Simulation summary

Crystal & Symmetry & System & Theory & Result \\
\hline
Pd4La3Sb4 & Immm & - & r²SCAN & V/N 24.7 A^3/atom \\
Nd6Ge2RuS14 & P3 & - & r²SCAN & shear elastic modulus 35 GPa; elastic modulus 90 GPa \\
CaK4Si2Se2S4 & C2 & - & HSE06 & theoretical bandgap energy 4.10 eV \\
Pt5TiSi & P4/mmm & - & r²SCAN & shear elastic modulus 105 GPa; elastic modulus 275 GPa \\
Co2BaP4 & I4/mmm & (110)-oriented surface & r²SCAN & electron work function 2.72 eV \\
Ti4Ga2NaKO12 & P21/m & - & r²SCAN & bulk modulus B0 75 GPa \\
Co3MnTaSc & R3m & (0001)-oriented surface & r²SCAN & surface energy σ 2.24 J/m² \\
Sn2Hf4N3 & P-6m2 & - & r²SCAN & formation enthalpy -1.23 eV per atom \\
Ga2Ag2TeS3 & C2 & - & r²SCAN & net spin moment 0.00 μB per atom \\
Mg3Cd4S7 & P63 & - & the study of doping limits (r2SCAN, against HSE06's band edges) & p-type doping limit above the VBM 0.24 eV; n-type doping limit below the conduction band minimum -0.48 eV \\
β-Zn2BaAs2 & I4/mmm & - & r2SCAN+rVV10 & net spin moment 0.00 μB per atom \\
MoLaSbO6 & P-1 & - & r²SCAN & volumetric mass density 5.79 g/cm^3; energy above the convex hull of competing phases 16 meV atom⁻¹; energy of cohesion 5.71 eV per atom \\
Ir2AcSi2 & P21/c & - & r²SCAN & volumetric mass density 11.07 g/cm^3; energy above the convex hull of competing phases -126 meV atom⁻¹; energy of cohesion 6.50 eV per atom; electronic density of states at the Fermi level N(EF) 0.29 per eV per atom \\
MgZn2Cl6 & I212121 & (011) surface & r2SCAN+rVV10 & surface energy σ 0.36 J/m² \\
Ga3Mo3Si2As & C2 & - & r2SCAN+rVV10 & net spin moment 0.00 μB per atom \\
SnSe2 & Pca21 & - & r2SCAN+rVV10 & net spin moment 0.00 μB per atom \\
BaLaAlTiO6 & P4mm & - & HSE06 & theoretical minimum vertical gap between the valence and conduction bands 3.32 eV; theoretical Eg (with SOC) 3.20 eV \\
HfCuSi & Pnma & - & r²SCAN & shear elastic modulus 95 GPa; elastic modulus 239 GPa \\
RbTi2P3O12 & P213 & - & r²SCAN & volumetric mass density 3.25 g/cm^3; energy above the convex hull of competing phases -21 meV atom⁻¹; energy of cohesion 5.81 eV per atom \\
SnSc2RbO2 & P-3m1 & - & r²SCAN & volumetric mass density 5.11 g/cm^3; energy above the convex hull of competing phases 274 meV atom⁻¹; energy of cohesion 5.03 eV per atom; electronic density of states at the Fermi level N(EF) 0.34 per eV per atom \\
Zn14AgLi & Amm2 & - & r²SCAN & shear elastic modulus 30 GPa; elastic modulus 79 GPa \\
AlTaCo2 & Fm-3m & (331)-oriented surface & r²SCAN & surface energy σ 3.02 J/m² \\
Al5Ga3O12 & Imma & - & HSE06 & theoretical bandgap energy 5.11 eV \\
Al4SiC4 & P63mc & (0001) surface & r²SCAN & surface energy σ 1.14 J/m² \\
Sn6NiO8 & Fm-3m & - & r²SCAN & net spin moment 0.00 μB per atom \\
Th2GeSe & I41/amd & (100)-oriented surface & r²SCAN & r2SCAN energy change on adsorption of H2 without dissociation -0.22 eV \\
Zr8C7 & Fm-3m & interstitial He & r²SCAN & E_bind (single He interstitial) -2.51 eV; volume occupied by a single inserted He atom 2.2 Å^3; change in total magnetization of the cell upon insertion of one He atom 0.00 μB \\
Ni3GaAlSi4 & Imm2 & - & r²SCAN & formation enthalpy -0.43 eV per atom \\
Al2Cu3Pt7 & C2/m & (001)-oriented surface & r²SCAN & electron work function 5.61 eV \\
wurtzite GeSi & P63mc & (10-10)-oriented surface, slab: large & the study of adsorption in HSE06+D4 (starting from r2SCAN's structures) & HSE06-D4 adsorption energy of CO -0.68 eV \\
Ga2RuMg & P21/c & - & r²SCAN & shear elastic modulus 47 GPa; elastic modulus 124 GPa \\
Ga4In2O9 & P63/mcm & - & r²SCAN & volumetric mass density 6.55 g/cm^3; energy above the convex hull of competing phases 25 meV atom⁻¹; energy of cohesion 4.77 eV per atom \\